We ran HSE on Ca4Zr3V8WO32 in Cm and found that its calculated band gap is 1.32 eV.
When the (11-23) surface of PrNi4B in P6/mmm (no spin) is calculated with RPBE, the surface energy is 1.54 J/m2.
We ran r²SCAN on the (211) surface of Th2Hg in I4/mcm (remark: on (211), next to Th) and found that its barrier to splitting adsorbed NH3 in r2SCAN is 0.72 eV, its energy of NH3's fragments side by side in r2SCAN is -2.04 eV and its transition-state energy for splitting NH3 in r2SCAN is -0.254 eV.
When PdAsS in Pbcn is calculated with HSE06+D3, the formation energy is -0.43 eV/atom.
When the (10-12) surface of Er5Si3 in P6_3/mcm is calculated with r²SCAN, the work function is 3.51 eV.
When HgCd3S4 in I-42m is calculated with r2SCAN+rVV10, the calculated least direct gap is 1.05 eV.
We ran r2SCAN+rVV10 on Sr2Pd2Bi3 in Cmcm and found that its density is 8.74 g/cm³, its energy above competing phases is 45 meV/atom, its cohesive energy is 3.60 eV/atom and its states at Fermi level is 0.33 per eV per atom.
We ran HSE on La15BiMo8O48 in Cm and found that its calculated band gap is 4.69 eV.
We ran r²SCAN on Fe3Ga2 in R-3m and found that its largest atomic moment is 2.42 μB, its magnetisation is 1.11 T, its size of the spin polarisation at Fermi level is 35 % and its lead of parallel spins over the best other order is 13 meV per magnetic atom.
When Cu8Ga7RhO16 in P1 is calculated with HSE, the calculated band gap is 0.82 eV.
We ran r²SCAN on K2Cu5Te5 in Cmcm and found that its volume is 25.9 Å³/atom.
When RaGaAlSe4 in P4/nbm is calculated with r2SCAN+rVV10, the formation energy is -1.36 eV/atom.
When Pd2Sb in I4/mmm is calculated with r²SCAN, the net magnetic moment is 0.00 μB/atom.
When the (12-32) surface of NiSi64 in R-3m (spin-unpolarized) is calculated with r²SCAN, the surface energy is 1.52 J/m2.
We ran r²SCAN on Mg8Hg3MoS12 in P1 and found that its bulk modulus is 56 GPa.
We ran r²SCAN on the (110) surface of CsGaO2 in Fd-3m and found that its surface energy is 0.75 J/m2.
When LaNi4Sb3O12 in P1 is calculated with r²SCAN, the calculated least direct gap is 1.90 eV.
We ran HSE on hexagonal GdInO3 and found that its calculated band gap is 3.44 eV.
When C_i in Hf5Zr2N2 in C2/m is calculated with r²SCAN, the binding energy of one added C atom is 2.22 eV, the volume that one added C atom takes up is 2.8 Å³ and the change of the cell's net moment with one C atom added is 0.00 μB.
When G-phase Hf6Co16Ge7 is calculated with r²SCAN, the bulk modulus is 187 GPa.
We ran r²SCAN on D019 Mn3Ga in P63/mmc and found that its calculated band gap is 0.00 eV. In experiments on Mn3Ga (tetragonal DO22, I4/mmm), the band gap is 0 eV (a metal, no gap).
We ran r2SCAN+U on FeAlTiO5 in C2/m and found that its largest atomic moment is 3.81 μB, its magnetisation is 0.00 T and its lead of parallel spins over the best other order is -58 meV per magnetic atom.
When V10Ge3Si3 in Fmm2 is calculated with r²SCAN, the formation energy is -0.50 eV/atom.
When Zn2TeS in Cm is calculated with HSE, the calculated least direct gap is 2.11 eV.